## orthorhombic SnCdPAs in I2_12_12_1, orthorhombic, +2% equibiaxial strain in (100)
PET-OMAD-S (machine-learned potential) results
strain-induced change in total energy: 4.584 meV per atom
⟨σ∥⟩ (tension positive): 1.351 GPa

## WO2Cl2 in Pmc21
r2SCAN+rVV10 results
lattice parameter a: 7.976 Å
b: 3.865 Å
c-axis lattice parameter: 7.625 Å
theoretical density: 4.051 g/cc
mean nearest-neighbour distance: 1.973 Å
expt.: WO2Cl2 (phase not stated): density 4.67 g/cm³